DFT results

At the ωB97M-V//ωB97X-D3(BJ) level, gaseous Ti(OMe)4(NHMe2) (name: (dimethylamine)tetramethoxotitanium) shows a Ti 3d character of the excess-electron orbital in the relaxed anion of 85 %, an O 2p character of the excess-electron orbital in the relaxed anion of 6 %, an added-electron orbital character not attributable to occupied free-atom shells (geometry-optimized anion) of 5 % and a √⟨r²⟩ of the excess-electron orbital at the anion's equilibrium structure of 1.2 angstrom.